adsorbate-free AlN(10-10), ordered monolayer of the alcohol C12H26O (R-OH → RO* + H*, R = dodecyl, H* on a surface anion), coverage 4.32 molecules nm⁻², 2 per surface cell; r2SCAN+rVV10 on rev-vdW-DF2 geometries (remark: not checked against measurements); ΔE_rxn per molecule (vs uncoated surface + gas, negative if favourable) -4.27 eV
Si(111), with one OH on each top Si atom, ordered monolayer of the aminosilane C12H29NSi (O-H* + R-SiMe2(NMe2) → O-SiMe2R* + HNMe2, R = octyl), coverage 3.13 molecules nm⁻², 2 per surface cell; rev-vdW-DF2 (remark: not checked against measurements; includes a rearrangement of the surface); ΔE_rxn per molecule (vs uncoated surface + gas, negative if favourable) -0.90 eV; areal reaction energy ΔE/A (uncoated surface and gas as reference, ΔE < 0 favorable) -2.8 eV/nm²
clean β-Ga2O3(010), ordered monolayer of C6H6O (R-OH → RO* + H*, R = phenyl, H* on a surface anion), coverage 1.46 molecules nm⁻², 1 per surface cell; rev-vdW-DF2 (remark: not checked against measurements; the uncoated surface has a lower, rebuilt form; includes a rearrangement of the surface); ΔE_rxn per molecule (vs uncoated surface + gas, negative if favourable) -2.58 eV; areal reaction energy ΔE/A (uncoated surface and gas as reference, ΔE < 0 favorable) -3.8 eV/nm²
hydroxylated α-Al2O3(1-102) with 4.1 μ1-OH and 4.1 bridging OH per nm², ordered monolayer of the aminosilane C12H29NSi (O-H* + R-SiMe2(NMe2) → O-SiMe2R* + HNMe2, R = octyl), coverage 2.74 molecules nm⁻², 2 per surface cell; r2SCAN+rVV10 on rev-vdW-DF2 geometries (remark: not checked against measurements); ΔE_rxn per molecule (vs uncoated surface + gas, negative if favourable) -1.36 eV